Calculated properties

Within PBEsol, the band of the symmetric Si-H stretch of SiH3 bonded to Si (one mode per cell) at the reacting site after the step SiH4(g) → SiH3* + H* (at an adatom and the nearest rest atom (bare Si and bare Si)) on clean Si(111)-2×2 with adatoms (A_cell = 1.5 nm²) (remark: the product may have lower forms) is found to have a harmonic wavenumber of 2119 cm^-1.

Within r²SCAN+rVV10, the band of the antisymmetric deformation of CH3 bonded to N (4 modes per cell) at the reacting site after the step O-H* + SiMe2(NMe2)2 → O-SiMe2(NMe2)* + HNMe2 on α-cristobalite SiO2(101) with 4.9 single silanols per nm² (1.6 nm² cell) (remark: such values missed their lab check in r2SCAN+rVV10; the product may have lower forms) is found to have a mean harmonic wavenumber weighted by IR intensity of 1496 cm^-1 and a harmonic vibrational frequency upon H-to-D isotopic substitution of 1074 cm^-1.

C on Si's site next to interstitial H in β-Si3N4 (P63/m) (charge -1, Cs symmetry, local vibrational mode: the 2nd highest of 4 found about its light atoms, a bend or wag of H across its bond to C) was studied in PBEsol at r²SCAN's lattice (remark: the defect has a further local mode, which wasn't calculated), where its harmonic wavenumber equals 1359 cm^-1.

Within r2SCAN, interstitial N complexed with interstitial N in monoclinic hafnium oxide (charge +4, Ci symmetry, local vibrational mode: the highest of 5, shared by the defect's N and N) (remark: its lab check passed, but had no case like this) is found to have a harmonic wavenumber of 1028 cm^-1 and a harmonic wavenumber ν̃ with both of the defect's nitrogen-14 atoms replaced by nitrogen-15 of 1000 cm^-1.

A gain peak (mostly the O-H stretch of OH bonded to two Al; the higher in wavenumber of 2 such) in the infrared difference spectrum (after less before, reacting groups only, field normal to the surface, 20 cm-1 line width) of the step O-H* + O-HfCl3* → (O)2HfCl2* + HCl (earlier: HfCl4 binds at O-H and loses Cl as HCl) on hydroxyl-covered (0001) face of alpha-Al₂O₃ with 15.3 bridged OH groups/nm² (A_cell = 1.4 nm²) was studied in r²SCAN+rVV10 (remark: such values missed their lab check in r2SCAN+rVV10; the product may have lower forms), where its harmonic wavenumber equals 3835 cm^-1.

Within PBEsol, the band of the Si-H stretch of SiH bonded to two Ge and Si (one mode per cell) at the reacting site after the step SiH4(g) → SiH3* + H* (at the two atoms of one dimer (bare Si and bare Si)) on clean Si0.25Ge0.75(001)-2×1 (A_cell = 2.5 nm²) (remark: the product may have lower forms) is found to have a harmonic wavenumber of 2082 cm^-1.

Within PBEsol at r²SCAN's lattice, Ti incorporated on the Si sublattice complexed with interstitial O in 4H-silicon carbide (4H polytype, charge 0, Cs symmetry, local vibrational mode: the highest of 2, an asymmetric C-O-Si stretch) (remark: the structure may be metastable in r2SCAN) is found to have a harmonic wavenumber of 1218 cm^-1.